Calculations on the reaction OH* + EtOH → OEt* + H2O (EtOH = ethanol) on OH-terminated amorphous Al2O3 (7.2 OH nm⁻²) (1.11 nm² supercell, gas pressure 10 Pa) with transition-state theory on ωB97M-V//r2SCAN+rVV10 (remark: r2SCAN+rVV10 missed its lab check on sticking probabilities; one patch of a glass that a learned potential made; the slab has a lower form) yield an Ea(from adsorbed state, 250 °C) in the Arrhenius rate law of 0.95 eV, a log k (base 10, k in s⁻¹) for the surface reaction from the adsorbed state at 250 °C of 3.6, a log10(k_−1/s⁻¹) for the reverse step at 250 °C of 9.3 and a log10 of the reaction probability at 250 °C of -3.3.

Calculations on the reaction HfCp(NMe2)3 → C11H22HfN3* + H* (by C-H scission; HfCp(NMe2)3 = (cyclopentadienyl)tris(dimethylamido)hafnium) at a full inhibitor layer of ethanethiol (bound by EtSH → C2H5S* + ½ H2; 6.1 per nm²) on bare W(110) (1.48 nm² cell, gas at 10 Pa) with transition-state theory on optB88-vdW//r2SCAN+rVV10 (remark: not checked against measurements; an unconfirmed saddle; with estimated vibrations) yield an Ea(from adsorbed state, 250 °C) in the Arrhenius rate law of 2.74 eV, a log k (base 10, k in s⁻¹) for the surface reaction from the adsorbed state at 250 °C of -18.2 and a log10 of the reaction probability at 250 °C of -32.8.

Calculations on the reaction SiMe3(NMe2) → SiMe3* + NMe2* (SiMe3(NMe2) = (dimethylamino)trimethylsilane) on clean, unfunctionalized surface of amorphous HfO2 (1.19 nm² supercell, gas pressure 10 Pa) with transition-state theory on r2SCAN+rVV10 (remark: this method missed its lab check on sticking probabilities; a lower path may exist; one patch of a glass that a learned potential made) yield an Ea(from adsorbed state, 250 °C) in the Arrhenius rate law of 0.77 eV, a log₁₀ of the Arrhenius prefactor for the surface reaction starting from the adsorbed state, in s⁻¹, at 250 °C of 11.1, a log k (base 10, k in s⁻¹) for the surface reaction from the adsorbed state at 250 °C of 3.7, a log10(k_−1/s⁻¹) for the reverse step at 250 °C of -5.5 and a log10 of the reaction probability at 250 °C of -0.1.

With transition-state theory on ωB97M-V//r2SCAN+rVV10, we obtain for the reaction Si(OH)(OtBu)3 → C12H27O4Si* + H* (by O-H scission, opening one of the surface's Si-N bonds; Si(OH)(OtBu)3 = tris(tert-butoxy)(hydroxy)silane) on amorphous Si3N4 film surface with NH2 and NH site densities of 4.3 and 4.3 nm⁻², respectively (1.16 nm² supercell, gas pressure 10 Pa) (remark: r2SCAN+rVV10 missed its lab check on sticking probabilities; a lower path may exist; crowded by its periodic images; its edge-sharing tetrahedra may be unusually reactive; one patch of a glass that a learned potential made; the slab has a lower form) an Ea(from adsorbed state, 250 °C) in the Arrhenius rate law of 0.90 eV, a log k (base 10, k in s⁻¹) for the surface reaction from the adsorbed state at 250 °C of 4.0, a log10(k_−1/s⁻¹) for the reverse step at 250 °C of 0.5 and a base-10 logarithm of the per-site forward rate in s⁻¹ at 250 °C, assuming no reverse reaction of 2.2.

Calculations on the reaction [C2H3O2]* + TiCl4 → Cl* + [C2H3O2]TiCl3* at a full inhibitor layer of acetic acid (bound by AcOH → C2H3O2* + ½ H2; 5.6 per nm²) on clean (100) surface of TiN (1.78 nm² supercell, gas pressure 10 Pa) with transition-state theory on optB88-vdW//r2SCAN+rVV10 (remark: not checked against measurements; an unconfirmed saddle; the adsorbed precursor is ionized, so this holds only at about one per cell; with estimated vibrations) yield an Ea(from adsorbed state, 250 °C) in the Arrhenius rate law of 0.53 eV, a log k (base 10, k in s⁻¹) for the surface reaction from the adsorbed state at 250 °C of 6.0 and a base-10 logarithm of the per-site forward rate in s⁻¹ at 250 °C, assuming no reverse reaction of 0.2.

With transition-state theory on optB88-vdW//r2SCAN+rVV10, we obtain for the reaction HfCp(NMe2)3 → C11H22HfN3* + H* (by C-H scission; HfCp(NMe2)3 = (cyclopentadienyl)tris(dimethylamido)hafnium) at a full inhibitor layer of acetic acid (bound by AcOH → C2H3O2* + ½ H2; 7.6 per nm²), less one molecule per cell, on clean (0001) surface of ruthenium (1.57 nm² supercell, gas pressure 10 Pa) (remark: not checked against measurements; with estimated vibrations) an Ea(from adsorbed state, 250 °C) in the Arrhenius rate law of 1.26 eV, a log k (base 10, k in s⁻¹) for the surface reaction from the adsorbed state at 250 °C of -3.7 and a log10 of the reaction probability at 250 °C of -16.1.

With transition-state theory on HSE06-D3(BJ)//r2SCAN+rVV10, we obtain for the reaction O-H* + SiMe2Cl2 → O-SiMe2Cl* + HCl (SiMe2Cl2 = dichlorodimethylsilane) on OH-terminated amorphous SiO2 (4.1 OH nm⁻²) (1.45 nm² supercell, gas pressure 10 Pa) (remark: r2SCAN+rVV10 missed its lab check on sticking probabilities; one patch of a glass that a learned potential made; the adsorbed and transition states count from slightly different forms of the surface; the reference surface relaxed to a lower form; the slab has a lower form) an Ea(from adsorbed state, 250 °C) in the Arrhenius rate law of 1.14 eV and a log k (base 10, k in s⁻¹) for the surface reaction from the adsorbed state at 250 °C of 0.3.

Calculations on the reaction Hf(NMe2)4 → C8H23HfN4* + H* (by C-H scission; Hf(NMe2)4 = tetrakis(dimethylamido)hafnium) at a full inhibitor layer of butanethiol (bound by BuSH → C4H9S* + ½ H2; 5.9 per nm²), less one molecule per cell, on clean (110) surface of molybdenum (1.54 nm² supercell, gas pressure 10 Pa) with transition-state theory on r2SCAN+rVV10 (remark: not checked against measurements; a higher saddle may lie on the way; an unconfirmed saddle; with estimated vibrations) yield an Ea(from adsorbed state, 250 °C) in the Arrhenius rate law of 2.38 eV, a log₁₀ of the Arrhenius prefactor for the surface reaction starting from the adsorbed state, in s⁻¹, at 250 °C of 9.1, a log k (base 10, k in s⁻¹) for the surface reaction from the adsorbed state at 250 °C of -13.8 and a log10 of the reaction probability at 250 °C of -28.5.